With HSE06 on r2SCAN geometries, we obtain for an O atom (bonded to 3 Zn; to 4 Zn without the defect; 3.34 Å from the defect) at an O vacancy with one H 3.4 Å away (charge -1; as H on metal; the missing O was bonded to 1 Ga and 2 Zn; the metals nearest to the vacant site are Zn at 1.6 Å, Zn at 1.7 Å, Zn at 2.1 Å, Zn at 2.2 Å and Zn at 3.3 Å) in amorphous InGaZnO_x (In/Ga/Zn molar ratio 1/1/4) (remark: such values missed their lab check; a learned potential made the glass; it may ionize in a larger cell; metals trap two of the electrons, and in HSE06 such forms are almost never as stable as charge +1; includes a lasting rearrangement of the glass) a ¹⁷O quadrupole coupling constant (C_Q) of 4.52 MHz.
With LAK on r2SCAN geometries, we obtain for an O atom (bonded to 2 Ga and 1 Zn at 1.83 to 2.01 Å) in gallium zinc oxide (amorphous, 5 Ga per 1 Zn) (defect-free quenched configuration #8) (remark: such values missed their lab check; a learned potential made the glass) a ¹⁷O quadrupole coupling constant (C_Q) of 2.84 MHz.
Calculations on an O atom (bonded to 2 In and 2 Ga; 3.66 Å from the defect) at an O vacancy holding one H (charge +1; as H on metal; the missing O was bonded to 1 In, 1 Ga and 1 Zn; nearest metals Ga at 1.8 Å, In at 2.1 Å, Zn at 2.3 Å, Ga at 3.1 Å and In at 3.7 Å) in amorphous InGaZnO_x (In/Ga/Zn molar ratio 3/2/1) with r2SCAN (remark: such values missed their lab check; a learned potential made the glass) yield a ¹⁷O quadrupole coupling constant (C_Q) of 2.82 MHz and an asymmetry parameter η of the electric field gradient tensor of 0.42.
With r2SCAN, we obtain for an O atom (bonded to 1 Ga and 3 Zn; 3.98 Å from the defect) at interstitial H (charge -1; as a hydroxyl; nearest metals Ga at 2.5 Å, Ga at 2.6 Å, Zn at 2.6 Å, Zn at 2.9 Å and Zn at 3.4 Å) in amorphous Ga-Zn oxide (Ga:Zn = 1:1) (remark: such values missed their lab check; a learned potential made the glass; metals trap two of the electrons; includes a lasting rearrangement of the glass) a ¹⁷O quadrupole coupling constant (C_Q) of -1.30 MHz and an asymmetry parameter η of the electric field gradient tensor of 0.37.